Simulation summary

Σ61 (11 1 0)[001] symmetric tilt grain boundary in bcc W
functional: PBEsol+SOC + Landauer transport
remark: the same calculation in r2SCAN missed its lab check
Sharvin-corrected specific resistance: 0.559 fΩ m²
electron reflection coefficient R (mean): 31.3 %
Landauer–Büttiker conductance per unit area: 0.5602 ×10¹⁵ S/m²

rock-salt TaC(001) / bcc W(110) junction, from bottom to top, interface supercell of 5:7 surface cells, strain no more than 0.3%, close-packed rows 9° off those of the crystal before
functional: LAK + Landauer transport
remark: the same calculation in r2SCAN missed its lab check on sharp joins of pure metals; an idealized interface
Sharvin-corrected specific resistance: 2.31 fΩ m²
average reflection probability for electrons incident from the lower TaC: 69.8 %
average probability that an electron coming from the upper W is reflected: 59.9 %
Landauer–Büttiker conductance per unit area: 0.2802 ×10¹⁵ S/m²

L12 Al3Sc(111)/L12 Al3Sc(111) interface with 8.1 × 10¹⁴ C atoms/cm², sequence from the lowest layer up, close-packed rows parallel, top and bottom leads aligned
functional: r2SCAN + Landauer transport
remark: this method missed its lab check on sharp joins of pure metals; an idealized interface; a lower structure may exist
Sharvin-corrected specific resistance: 1.93 fΩ m²
electron reflection coefficient R (mean): 51.3 %
Landauer–Büttiker conductance per unit area: 0.2656 ×10¹⁵ S/m²

fcc Cu(111)/NaCl-type TiN(001) (4 atomic layers)/fcc Cu(111) stack, stacking sequence from the bottom, 5:3:5 surface-cell match, coherency strain at most 2.3%, relative azimuthal rotation of close-packed rows between neighbours 14° then 14°, twin relationship between the leads
functional: r2SCAN + Landauer transport
remark: this method missed its lab check on sharp joins of pure metals; an idealized interface
Sharvin-corrected specific resistance: 2.28 fΩ m²
electron reflection coefficient R (mean): 71.8 %
Landauer–Büttiker conductance per unit area: 0.3151 ×10¹⁵ S/m²

the fcc Al(111) / Si-terminated fluorite CoSi2(111) junction, listed from the bottom up, matched at 7:4 surface cells, strained by up to 0.3%, each crystal's close-packed rows turned from the last one's by 19°
functional: LAK + Landauer transport
remark: the same calculation in r2SCAN missed its lab check on sharp joins of pure metals; an idealized interface
Sharvin-corrected specific resistance: 1.82 fΩ m²
mean probability of electron backscattering into the lower Al for incidence from that side: 73.8 %
mean electron reflection probability for incidence from the upper CoSi2: 56.6 %
Landauer–Büttiker conductance per unit area: 0.3577 ×10¹⁵ S/m²

hcp Ru(0001) / 4 atomic planes of hcp Re(0001) / hcp Ru(0001) junction, bottom-to-top order, ≤1.3% strain, close-packed directions aligned
functional: PBEsol + Landauer transport
remark: the same calculation in r2SCAN missed its lab check on sharp joins of pure metals; an idealized interface
Sharvin-corrected specific resistance: 0.439 fΩ m²
electron reflection coefficient R (mean): 41.9 %
Landauer–Büttiker conductance per unit area: 0.9549 ×10¹⁵ S/m²

fcc-Al(111)/O/fcc-Al(111) with an interfacial O areal density of 3.2 nm⁻², sequence from the lowest layer up, close-packed rows parallel, top and bottom leads aligned
functional: PBEsol + Landauer transport
remark: the same calculation in r2SCAN missed its lab check on sharp joins of pure metals; an idealized interface
Sharvin-corrected specific resistance: 0.226 fΩ m²
electron reflection coefficient R (mean): 25.0 %
Landauer–Büttiker conductance per unit area: 1.107 ×10¹⁵ S/m²

asymmetric 60° grain boundary (3 1 -12)/(0 0 1) in D023 Al3Zr
functional: PBEsol + Landauer transport
remark: the same calculation in r2SCAN missed its lab check on pure metals' clean boundaries
Sharvin-corrected specific resistance: 3.72 fΩ m²
average reflection probability R for electrons incident from the (3 1 -12) grain: 61.3 %
average reflection probability R for electrons incident from the (0 0 1) grain: 49.4 %
Landauer–Büttiker conductance per unit area: 0.1489 ×10¹⁵ S/m²

fcc-Ir(111)/Si/fcc-Ir(111) with an interfacial Si areal density of 3.5 nm⁻², sequence from the lowest layer up, close-packed rows parallel, top and bottom leads aligned
functional: PBEsol+SOC + Landauer transport
remark: the same calculation in r2SCAN missed its lab check on sharp joins of pure metals; an idealized interface
Sharvin-corrected specific resistance: 0.337 fΩ m²
electron reflection coefficient R (mean): 37.9 %
Landauer–Büttiker conductance per unit area: 1.125 ×10¹⁵ S/m²

the Σ35 (513)[11-2] symmetric tilt grain boundary in rock-salt HfN
functional: PBEsol + Landauer transport
remark: the same calculation in r2SCAN missed its lab check on pure metals' clean boundaries
Sharvin-corrected specific resistance: 0.955 fΩ m²
electron reflection coefficient R (mean): 52.4 %
Landauer–Büttiker conductance per unit area: 0.5483 ×10¹⁵ S/m²

TaN (40-41) twin boundary (WC type)
functional: PBEsol + Landauer transport
remark: the same calculation in r2SCAN missed its lab check on pure metals' clean boundaries; a lower structure may exist; sensitive to the cell, as the crystal has few channels
Sharvin-corrected specific resistance: 65.1 fΩ m²
electron reflection coefficient R (mean): 74.5 %
Landauer–Büttiker conductance per unit area: 0.01144 ×10¹⁵ S/m²

Ta-terminated rock-salt TaN(111) / CsCl-type NiAl(110) junction, from bottom to top, interface supercell of 11:8 surface cells, strain no more than 1.8%, close-packed rows 8° off those of the crystal before
functional: PBEsol+SOC + Landauer transport
remark: the same calculation in r2SCAN missed its lab check on sharp joins of pure metals; an idealized interface
Sharvin-corrected specific resistance: 1.59 fΩ m²
average reflection probability for electrons incident from the lower TaN: 73.3 %
mean electron reflection probability for incidence from the upper NiAl: 59.6 %
Landauer–Büttiker conductance per unit area: 0.4175 ×10¹⁵ S/m²

the fcc Cu(111) / 3 atomic planes of Ta-terminated WC-type TaN(0001) / fcc Cu(111) junction, listed from the bottom up, matched at 4:3:4 surface cells, strained by up to 0.4%, each crystal's close-packed rows turned from the last one's by 30° then 30°, the two leads twinned
functional: r2SCAN + Landauer transport
remark: this method missed its lab check on sharp joins of pure metals; an idealized interface
Sharvin-corrected specific resistance: 1.91 fΩ m²
electron reflection coefficient R (mean): 68.1 %
Landauer–Büttiker conductance per unit area: 0.3573 ×10¹⁵ S/m²

Σ3 (111)[1-10] symmetric tilt grain boundary in rock-salt TiC
functional: LAK + Landauer transport
remark: the same calculation in r2SCAN missed its lab check on pure metals' clean boundaries
Sharvin-corrected specific resistance: 4.27 fΩ m²
electron reflection coefficient R (mean): 59.0 %
Landauer–Büttiker conductance per unit area: 0.1383 ×10¹⁵ S/m²

Σ43 (335)[1-10] symmetric tilt grain boundary in bcc Mo
functional: LAK + Landauer transport
remark: the same calculation in r2SCAN missed its lab check
Sharvin-corrected specific resistance: 0.744 fΩ m²
electron reflection coefficient R (mean): 46.2 %
Landauer–Büttiker conductance per unit area: 0.6210 ×10¹⁵ S/m²

asymmetric 54.0° grain boundary (-2 -11 8)/(-4 -1 2) (Σ63) in CsCl-type NiAl
functional: PBEsol + Landauer transport
remark: the same calculation in r2SCAN missed its lab check on pure metals' clean boundaries; may depend on the cell's size; may not be converged
Sharvin-corrected specific resistance: 0.622 fΩ m²
average reflection probability R for electrons incident from the (-2 -11 8) grain: 39.4 %
average reflection probability R for electrons incident from the (-4 -1 2) grain: 38.7 %
Landauer–Büttiker conductance per unit area: 0.6281 ×10¹⁵ S/m²

(-5 5 -6)/(2 1 -1) asymmetric boundary (misorientation angle 82°) in CuAl2 (θ)
functional: r2SCAN + Landauer transport
remark: this method missed its lab check on pure metals' clean boundaries
Sharvin-corrected specific resistance: 0.694 fΩ m²
average reflection probability R for electrons incident from the (-5 5 -6) grain: 41.1 %
average reflection probability R for electrons incident from the (2 1 -1) grain: 39.1 %
Landauer–Büttiker conductance per unit area: 0.5786 ×10¹⁵ S/m²

hcp Ru(0001)–hcp Ru(0001) contact with a rock-salt TiN(001) interlayer 6 atomic layers thick, layers named in order from the bottom, domain matching 16:11:16 in surface cells, strain within 2.1%, close-packed rows offset in azimuth by 4° then 4° relative to the preceding layer
functional: r2SCAN + Landauer transport
remark: this method missed its lab check on sharp joins of pure metals; an idealized interface; a lower structure may exist
Sharvin-corrected specific resistance: 2.03 fΩ m²
electron reflection coefficient R (mean): 77.4 %
Landauer–Büttiker conductance per unit area: 0.3813 ×10¹⁵ S/m²

asymmetric 52.2° grain boundary (5 -11 3)/(-5 -9 7) (Σ31) in CsCl-type RuAl
functional: LAK + Landauer transport
remark: the same calculation in r2SCAN missed its lab check on pure metals' clean boundaries; a lower structure may exist; without spin, though a magnetic state lies lower
Sharvin-corrected specific resistance: 1.79 fΩ m²
average reflection probability R for electrons incident from the (5 -11 3) grain: 70.3 %
average reflection probability R for electrons incident from the (-5 -9 7) grain: 71.2 %
Landauer–Büttiker conductance per unit area: 0.3956 ×10¹⁵ S/m²

the Σ21 (541)[-111] symmetric tilt grain boundary in CsCl-type RhAl
functional: r2SCAN + Landauer transport
remark: this method missed its lab check on pure metals' clean boundaries
Sharvin-corrected specific resistance: 3.74 fΩ m²
electron reflection coefficient R (mean): 61.0 %
Landauer–Büttiker conductance per unit area: 0.1633 ×10¹⁵ S/m²

(31-44) twin boundary in WC-type WC
functional: PBEsol + Landauer transport
remark: the same calculation in r2SCAN missed its lab check on pure metals' clean boundaries
Sharvin-corrected specific resistance: 5.38 fΩ m²
electron reflection coefficient R (mean): 61.9 %
Landauer–Büttiker conductance per unit area: 0.1150 ×10¹⁵ S/m²

the fcc Cu(111) / 3 atomic planes of hcp Ti(0001) / 7 atomic planes of N-terminated rock-salt TiN(111) / fcc Cu(111) junction, listed from the bottom up, matched at 13:9:9:13 surface cells, strained by up to 2.1%, each crystal's close-packed rows turned from the last one's by 14° then 0° then 14°, the two leads aligned
functional: PBEsol + Landauer transport
remark: the same calculation in r2SCAN missed its lab check on sharp joins of pure metals; an idealized interface
Sharvin-corrected specific resistance: 4.14 fΩ m²
electron reflection coefficient R (mean): 82.2 %
Landauer–Büttiker conductance per unit area: 0.1986 ×10¹⁵ S/m²

fcc Al/CsCl-type RhAl interface with (111)/(110) orientation, bottom-up layer order, 13:7 surface-cell ratio, up to 1.3% applied strain, close-packed rows parallel
functional: r2SCAN + Landauer transport
remark: this method missed its lab check on sharp joins of pure metals; an idealized interface
Sharvin-corrected specific resistance: 1.97 fΩ m²
mean probability of electron backscattering into the lower Al for incidence from that side: 80.0 %
mean electron reflection probability for incidence from the upper RhAl: 30.5 %
Landauer–Büttiker conductance per unit area: 0.2805 ×10¹⁵ S/m²

the bcc W(110) / 7 atomic planes of Ta-terminated rock-salt TaN(111) / bcc W(110) junction, listed from the bottom up, matched at 6:5:6 surface cells, strained by up to 1.3%, each crystal's close-packed rows turned from the last one's by 19° then 19°
functional: LAK + Landauer transport
remark: the same calculation in r2SCAN missed its lab check on sharp joins of pure metals; an idealized interface
Sharvin-corrected specific resistance: 3.22 fΩ m²
electron reflection coefficient R (mean): 69.9 %
Landauer–Büttiker conductance per unit area: 0.2173 ×10¹⁵ S/m²